Simulation summary

tetragonal Ag$_{2}$CdSnTe$_{4}$ [I-42m] / r2SCAN+rVV10 / lattice contribution to the thermal conductivity at 300 K, maximized over direction (Boltzmann equation, r2SCAN functional): 0.98 W/mK